First-principles data

crystal  symmetry  theory  result
TaNb<sub>2</sub>W<sub>13</sub>  Amm2  MACE-MPA-0 (machine-learned potential)  G<sub>Hill</sub> 134.7 GPa; modulus of elasticity (Hill average) 357.0 GPa; maximum zone-centre phonon frequency ω<sub>max</sub> of the modelled cell 258.9 cm^-1; energy of mixing ΔE<sub>mix</sub> (reference states: Ta<sub>3</sub>W<sub>13</sub> and Nb<sub>3</sub>W<sub>13</sub>, both in space group Amm2) 0.701 meV per atom; ν<sub>H</sub> 0.325; longitudinal sound speed in the polycrystalline material 5.457 km/s
ordered ZnS<sub>0.75</sub>Te<sub>0.25</sub>  I-42m  Stillinger-Weber (force field)  G<sub>Hill</sub> 34.67 GPa; modulus of elasticity (Hill average) 91.51 GPa; elastic modulus C<sub>11</sub> 120.3 GPa; elastic modulus C<sub>12</sub> 66.82 GPa; elastic modulus C<sub>13</sub> 67.13 GPa; elastic modulus C<sub>33</sub> 119.2 GPa
Tl<sub>2</sub>Cu<sub>2</sub>ZrS<sub>4</sub>  C2/m  DFT-PBEsol  G<sub>Hill</sub> 25.04 GPa; modulus of elasticity (Hill average) 64.91 GPa; ν<sub>H</sub> 0.296; longitudinal sound speed in the polycrystalline material 3.542 km/s; transverse wave speed c<sub>T</sub> in a polycrystalline solid 1.906 km/s
Ta<sub>5</sub>Nb<sub>5</sub>C<sub>2</sub>N<sub>3</sub>  P3m1  SevenNet-l3i5 (machine-learned potential)  G<sub>Hill</sub> 87.52 GPa; modulus of elasticity (Hill average) 234.7 GPa; elastic modulus C<sub>11</sub> 355.1 GPa; elastic modulus C<sub>12</sub> 148.1 GPa; elastic modulus C<sub>13</sub> 201.4 GPa; elastic modulus C<sub>33</sub> 422.8 GPa
Sc<sub>6</sub>CuTe<sub>2</sub>  P-62m  MACE-MPA-0 (machine-learned potential)  G<sub>Hill</sub> 33.90 GPa; modulus of elasticity (Hill average) 87.00 GPa; elastic modulus C<sub>11</sub> 101.4 GPa; elastic modulus C<sub>12</sub> 49.36 GPa; elastic modulus C<sub>13</sub> 48.86 GPa; elastic modulus C<sub>33</sub> 104.9 GPa
ThRh<sub>2</sub>B<sub>2</sub>C  I4/mmm  MACE-MPA-0 (machine-learned potential)  G<sub>Hill</sub> 66.23 GPa; modulus of elasticity (Hill average) 178.3 GPa; elastic modulus C<sub>11</sub> 285.4 GPa; elastic modulus C<sub>12</sub> 184.0 GPa; elastic modulus C<sub>13</sub> 120.8 GPa; elastic modulus C<sub>33</sub> 318.6 GPa
CdGaAsSe  R3m  DFT-PBEsol  G<sub>Hill</sub> 26.78 GPa; modulus of elasticity (Hill average) 69.84 GPa; elastic modulus C<sub>11</sub> 96.03 GPa; elastic modulus C<sub>12</sub> 38.07 GPa; elastic modulus C<sub>13</sub> 36.98 GPa; elastic modulus C<sub>33</sub> 119.5 GPa
VPd  Pnma  MEAM (force field)  G<sub>Hill</sub> 59.22 GPa; modulus of elasticity (Hill average) 162.9 GPa; ν<sub>H</sub> 0.375; longitudinal sound speed in the polycrystalline material 5.702 km/s; transverse wave speed c<sub>T</sub> in a polycrystalline solid 2.549 km/s; Debye temperature from elastic wave velocities 352.5 K
ordered In<sub>0.75</sub>Ga<sub>0.25</sub>N  I-42m  MACE-MPA-0 (machine-learned potential)  G<sub>Hill</sub> 56.22 GPa; modulus of elasticity (Hill average) 147.1 GPa; elastic modulus C<sub>11</sub> 171.9 GPa; elastic modulus C<sub>12</sub> 105.5 GPa; elastic modulus C<sub>13</sub> 105.7 GPa; elastic modulus C<sub>33</sub> 171.8 GPa
Sc4RhAu2Ag  R-3m  SevenNet-0 (machine-learned potential)  G<sub>Hill</sub> 11.30 GPa; modulus of elasticity (Hill average) 32.60 GPa; elastic modulus C<sub>11</sub> 120.7 GPa; elastic modulus C<sub>12</sub> 91.36 GPa; elastic modulus C<sub>13</sub> 81.12 GPa; elastic modulus C<sub>33</sub> 104.2 GPa
ordered Ti<sub>2</sub>Ta<sub>0.5</sub>Nb<sub>0.5</sub>P  Amm2  MACE-MPA-0 (machine-learned potential)  G<sub>Hill</sub> 71.33 GPa; modulus of elasticity (Hill average) 188.8 GPa; maximum zone-centre phonon frequency ω<sub>max</sub> of the modelled cell 324.5 cm^-1; energy of mixing ΔE<sub>mix</sub> (reference states: Ti<sub>2</sub>TaP and Ti<sub>2</sub>NbP, both in space group Cmcm) -2.014 meV per atom; ν<sub>H</sub> 0.324; longitudinal sound speed in the polycrystalline material 6.209 km/s
Mn<sub>2</sub>Fe<sub>2</sub>Co  Fmmm  PET-OMat-S (machine-learned potential)  G<sub>Hill</sub> 79.57 GPa; modulus of elasticity (Hill average) 203.1 GPa; ν<sub>H</sub> 0.276; longitudinal sound speed in the polycrystalline material 5.556 km/s; transverse wave speed c<sub>T</sub> in a polycrystalline solid 3.089 km/s; Debye temperature from elastic wave velocities 458.2 K
Cs<sub>2</sub>Ca<sub>2</sub>H<sub>2</sub>ClF<sub>3</sub>  Fmmm  hybrid DFT (HSE06)  G<sub>Hill</sub> 21.99 GPa; modulus of elasticity (Hill average) 54.37 GPa; ν<sub>H</sub> 0.236; longitudinal sound speed in the polycrystalline material 4.322 km/s; transverse wave speed c<sub>T</sub> in a polycrystalline solid 2.540 km/s; Debye temperature from elastic wave velocities 301.7 K
Mg<sub>4</sub>TeSeCl<sub>4</sub>  C2/m  rev-vdW-DF2  G<sub>Hill</sub> 16.69 GPa; modulus of elasticity (Hill average) 41.83 GPa; maximum zone-centre phonon frequency ω<sub>max</sub> of the modelled cell 347.2 cm^-1; energy of mixing ΔE<sub>mix</sub> (reference states: Mg<sub>2</sub>TeCl<sub>2</sub> and Mg<sub>2</sub>SeCl<sub>2</sub>, both in space group P-3m1) 13.11 meV per atom; ν<sub>H</sub> 0.253
LaZrAs  P4/nmm  PET-MAD-S 1.6 (machine-learned potential)  G<sub>Hill</sub> 30.52 GPa; modulus of elasticity (Hill average) 78.75 GPa; elastic modulus C<sub>11</sub> 103.7 GPa; elastic modulus C<sub>12</sub> 73.89 GPa; elastic modulus C<sub>13</sub> 35.18 GPa; elastic modulus C<sub>33</sub> 84.12 GPa
Ba<sub>4</sub>AuPTeS  Pm  PET-OMAD-S (machine-learned potential)  G<sub>Hill</sub> 17.41 GPa; modulus of elasticity (Hill average) 44.35 GPa; maximum zone-centre phonon frequency ω<sub>max</sub> of the modelled cell 211.6 cm^-1; ν<sub>H</sub> 0.274; longitudinal sound speed in the polycrystalline material 3.211 km/s; transverse wave speed c<sub>T</sub> in a polycrystalline solid 1.792 km/s